Calculated properties

Within DFT-r2SCAN, HfCuZn (Immm, #71) is found to have a reflectance (450 nm) of 48 %, a reflectance (550 nm) of 59 %, a reflectance (633 nm) of 61 % and a reflectance (650 nm) of 60 %.
Within r2SCAN+rVV10, Ba2CuAsP (Pmmn, #59) is found to have a reflectance (450 nm) of 30 %, a reflectance (550 nm) of 33 %, a reflectance (633 nm) of 30 % and a reflectance (650 nm) of 30 %.
Within DFT-r2SCAN, Zr2ZnGa3 (Fmmm, #69) is found to have a reflectance (450 nm) of 46 %, a reflectance (550 nm) of 48 %, a reflectance (633 nm) of 49 % and a reflectance (650 nm) of 49 %.
Within r2SCAN+rVV10, La2YSnN (P4/mmm, #123) is found to have a reflectance (450 nm) of 43 %, a reflectance (550 nm) of 39 %, a reflectance (633 nm) of 36 % and a reflectance (650 nm) of 35 %.
Sc2Cu3Al (P63/mmc, #194) was studied in DFT-r2SCAN, where its reflectance (450 nm) equals 51 %, its reflectance (550 nm) equals 60 %, its reflectance (633 nm) equals 58 % and its reflectance (650 nm) equals 59 %.
Within DFT-r2SCAN, VMn2Co5 (I4/mmm, #139) is found to have a reflectance (450 nm) of 61 %, a reflectance (550 nm) of 60 %, a reflectance (633 nm) of 64 % and a reflectance (650 nm) of 64 %.
Na6Au2O (Fm-3m, #225) was studied in DFT-r2SCAN, where its reflectance (450 nm) equals 21 %, its reflectance (550 nm) equals 14 %, its reflectance (633 nm) equals 41 % and its reflectance (650 nm) equals 46 %.
ScMg2Rh2 (Cmmm, #65) was studied in DFT-r2SCAN, where its reflectance (450 nm) equals 42 %, its reflectance (550 nm) equals 54 %, its reflectance (633 nm) equals 63 % and its reflectance (650 nm) equals 65 %.
Within DFT-r2SCAN, TiPdAuZn (F-43m) is found to have a reflectance (450 nm) of 41 %, a reflectance (550 nm) of 47 %, a reflectance (633 nm) of 45 % and a reflectance (650 nm) of 46 %.
SrLa2Ir (R-3m, #166) was studied in DFT-r2SCAN, where its reflectance (450 nm) equals 29 %, its reflectance (550 nm) equals 39 %, its reflectance (633 nm) equals 59 % and its reflectance (650 nm) equals 61 %.
Within DFT-r2SCAN, Zr3Au2Al (Fd-3m) is found to have a reflectance (450 nm) of 45 %, a reflectance (550 nm) of 53 %, a reflectance (633 nm) of 59 % and a reflectance (650 nm) of 59 %.
Within DFT-r2SCAN, Y6PtP2S3 (C2/m) is found to have a reflectance (450 nm) of 24 %, a reflectance (550 nm) of 20 %, a reflectance (633 nm) of 31 % and a reflectance (650 nm) of 34 %.
Within DFT-r2SCAN, Mg3PtAl3Sn2 (P-62m, #189) is found to have a reflectance (450 nm) of 63 %, a reflectance (550 nm) of 62 %, a reflectance (633 nm) of 65 % and a reflectance (650 nm) of 65 %.
RuIrGe2 (Pmc21, #26) was studied in DFT-r2SCAN, where its reflectance (450 nm) equals 48 %, its reflectance (550 nm) equals 45 %, its reflectance (633 nm) equals 45 % and its reflectance (650 nm) equals 45 %.
Within DFT-r2SCAN, Ba2PdTaO6 (Fm-3m) is found to have a reflectance (450 nm) of 18 %, a reflectance (550 nm) of 16 %, a reflectance (633 nm) of 11 % and a reflectance (650 nm) of 11 %.
Fe7Co (Immm, #71) was studied in DFT-r2SCAN, where its reflectance (450 nm) equals 50 %, its reflectance (550 nm) equals 52 %, its reflectance (633 nm) equals 54 % and its reflectance (650 nm) equals 55 %.